Calculated properties

Calculations on a single Ir adatom at an A step (with a square microfacet), with In in every second site of its edge, of Ir(111) with RPBE (remark: the same calculation in r2SCAN+rVV10 missed its lab check on metal adatoms; the adatom is metastable, as it's lower once it enters or rearranges the surface; the added element's arrangement is assumed) yield an adsorption energy at the step's foot, from the free atom (negative if bound) of -5.943 eV.

With DFT (PBEsol), we obtain for a single Al adatom at a close-packed step of Cu(100) (remark: the same calculation in r2SCAN+rVV10 missed its lab check on metal adatoms) an adsorption energy at the step's foot, from the free atom (negative if bound) of -4.293 eV.

Calculations on a single Rh adatom at an A step (with a square microfacet), with Si in every second site of its edge, of Rh(111) with DFT (PBEsol) (remark: the same calculation in r2SCAN+rVV10 missed its lab check on metal adatoms; the adatom is metastable, as it's lower once it enters or rearranges the surface; the added element's arrangement is assumed) yield an adsorption energy at the step's foot, from the free atom (negative if bound) of -6.363 eV.

With r²SCAN+rVV10, we obtain for a single Ru adatom at a B step (with a triangular microfacet), with Zn in every third site of its edge, of Ru(0001) (remark: this method missed its lab check on metal adatoms; the program warned about an electronic state; functionals disagree on its spin; the slab's magnetism may be an artefact; the added element's arrangement is assumed) an adsorption energy at the step's foot, from the free atom (negative if bound) of -5.805 eV.

With DFT (PBEsol), we obtain for an Ir monomer at a close-packed step on Mo(110) (remark: the same calculation in r2SCAN+rVV10 missed its lab check on metal adatoms) an adsorption energy at the step's foot, from the free atom (negative if bound) of -8.537 eV.